tetragonal Ba2CoNbO6 in P4/mmm by GGA-PBE (remark: doubtful) → spin polarisation near the Fermi level -57.16 %